## 0.25 ML O(fcc)/Ir(111)-(2×2), surface Ir atom (bonded to 9 Ir, and to C of the adsorbate; 1.2 Å below the adsorbate-free surface's top heavy atom; one of 2 alike) beside reacted Mo(CO)6 (split into C5MoO5 (on Ir and O) and CO (on Ir)), coverage 0.98 per nm²
r2SCAN on r2SCAN+rVV10 geometries results
remark: other products may be lower
Bader charge of Ir (ground state): 0.07 e
Bader charge of Ir (with the core hole, counting its charge): -0.09 e
range of the initial-state Ir 4f7/2 shifts over the like atoms (highest less lowest): 0.18 eV